Simulation summary

We ran harmonic transition-state theory on r2SCAN+rVV10//rev-vdW-DF2 on the reaction SiH4* → SiH3* + H* on Si-terminated IrSi(011) (axes b < a < c) precovered with 2.5 CH2CHCH2 per nm² (surface cell area 1.57 nm²) (remark: the same calculation in rev-vdW-DF2 missed its lab check on clean surfaces' barriers) and found that its log10(kf/s⁻¹) at 200 °C is 11.1, its log10(kf/s⁻¹) at 300 °C is 11.0, its log10(kf/s⁻¹) at 400 °C is 11.0 and its log₁₀(k_−1/s⁻¹), reverse step, per site with θ = 1 for each reacting adsorbate, T = 300 °C is -7.4.

We ran r2SCAN molecular dynamics on the recoil ejection of Si from the surface of rearranged form of amorphous Si3N4 with NH2 and NH, then modified (added HF: 3.4 per nm²) (kick along the outward normal to the Si atom and not to its ligands, which has 3 Si-N and 1 Si-F bonds to the surface or its ligands and lies 2.02 Å below the highest atom, 1.16 nm² cell at 0 K) (remark: not checked against measurements; a learned potential made the glass; it's so stretched that it may come apart) and found that its residual outward E_trans of escaped Si(NH2)F (est., E_recoil = 26.55 eV) is 8.12 eV.

We ran HSE06-D3//r2SCAN+rVV10 on octafluorocyclobutane adsorbed on GaN(0001), with OH on three in four of the top Ga atoms and H2O on the rest (molecular adsorbate, areal density 0.95 nm⁻²) (remark: not checked against measurements; the slab has an unscreened polarization field; the surface is metastable, as it has a lower form) and found that its energy of adsorption, negative when adsorption is favorable is -0.26 eV.

When a Bi adatom on Zn(0001) is calculated with transition-state theory on PBEsol with r2SCAN+rVV10's prefactor (remark: the same calculation in r2SCAN+rVV10 missed its lab check on barriers; only a scale, as the barrier is under 3 kT), the rate constant k_hop(250 °C) per path, easiest direction is 1.6e+11 s⁻¹ and the rate constant k_hop(400 °C) per path, easiest direction is 2.6e+11 s⁻¹.

When N incorporated on the P sublattice (N_{P}) in ordered In0.25Al0.75P [P-43m, no. 215] (ordered phase of the alloy) is calculated with DD-RSH-CAM, the r_min(N–Al), charge state q = 0 is 1.98 Å and the off-center displacement of N (charge state 0) is 0.05 Å.

We ran ωB97M-V/C-PCM//B3LYP-D4 on the aqueous cleavage of the Si-C bond of SiH-CH2 at a corner of the cage Si4(CH2)6, whose other corners bear H (a cluster model of SiC) by water (associative mechanism, in pure water, 3 extra water molecules treated explicitly) (remark: this method missed its lab check) and found that its relative Gibbs energy of the pre-reactive complex (25 °C, separated reactants as zero) is 29.7 kJ/mol, its ΔGIM relative to the sum of the isolated reactants (adduct intermediate, T = 25 °C) is 196.4 kJ/mol, its ΔG of TS2 vs. separated reactants (Si–C cleavage + H transfer, 25 °C) is 234.3 kJ/mol and its ΔGPC relative to isolated reactants (T = 25 °C) is -45.2 kJ/mol.

When an In atom (bonded to 6 O; 3.53 Å from the defect) at an O vacancy holding one H (charge -1; as H on metal; the missing O was bonded to 2 In, 1 Ga and 1 Zn; nearest metals In at 1.8 Å, In at 2.2 Å, Ga at 2.4 Å, Zn at 2.8 Å and Zn at 3.4 Å) in amorphous In-Ga-Zn-O (In:Ga:Zn = 2:1:3) is calculated with HSE06 on r2SCAN geometries (remark: such values missed their lab check, which had only other elements; a learned potential made the glass; it may ionize in a larger cell; metals trap two of the electrons, and in HSE06 such forms are almost never as stable as charge +1; includes a lasting rearrangement of the glass), the C_Q(¹¹⁵In) is -289 MHz.

When As on Si's site next to Zr on Si's site in alpha-quartz SiO2 [P3221] (charge 0, spin 1/2, about C1 symmetry, nucleus: O with 1 Si at 1.63 Å and 1 As at 1.79 Å, 1.79 Å from the atom with the most spin) is calculated with r2SCAN on HSE06 geometries (remark: this charge is never the stable one; in a test radical the isotropic part was over 25% off the all-electron value), the a_iso(¹⁷O) is -142 MHz and the ¹⁷O anisotropic HFCC A_aniso (A∥ = A_iso + 2A_aniso) is -32.0 MHz.

We ran RPBE on Sb ad-cluster of 4 atoms on Cu(100) (most favorable adsorption geometry found, cluster unreacted with the surface) (remark: the same calculation in r2SCAN+rVV10 missed its lab check) and found that its cluster binding energy per atom vs. separated adatoms on the surface (positive = bound) is 0.04 eV, its per-atom atomization energy of the supported cluster, to free atoms and the bare surface is 3.06 eV and its dissociation energy into adsorbed 2-atom and 2-atom clusters is -0.12 eV.

When SiGe (F-43m) with V on 6.25% of the Si sites (1.5×10²¹ cm⁻³) (ordered alloy, periodic array of neutral dopants, at the undoped r2SCAN lattice, no spin-orbit coupling) is calculated with TASK on r2SCAN geometries (remark: not checked against measurements; one dopant per cell can't show mixed charge states), the free holes per dopant is 1.

When Ga on the P site (Ga_{P}) in cubic gallium phosphide (most stable geometry for each charge state) is calculated with HSE06 hybrid DFT (remark: not checked against measurements), the relaxation volume in charge state -2 with the Fermi level at the valence band maximum is 9.4 Å³, the relaxation volume of the defect with charge -2, electron chemical potential at the CBM is 15.8 Å³, the dΔE_f/dε for (001) in-plane biaxial strain (positive in tension), q = -2, εF = 0 at the VBM is -59 meV/% and the strain sensitivity of the charged-state formation energy at the VBM, q = -2, uniaxial tensile stress along [110], signed per unit tensile strain is -29 meV/%.

When a near-interface Si dangling bond with three Si back-bonds at HfO2/Si(001) (0.7 Å into the Si from interface 2, the lower (001) face of Si against HfO2, total charge 0, reaction: Si• + H2O → Si-OH + H) is calculated with HSE06 hybrid DFT (remark: one path at one site in one model; the bonds that change differ from those named; the released atom ends up bonded, not free; only one step of a longer route, starting from an intermediate; not checked against measurements), the transition-state energy relative to the isolated neutral dangling bond and gas-phase H2O is -0.33 eV and the formation energy of the final state from the neutral dangling bond and gas-phase H2O is -2.04 eV.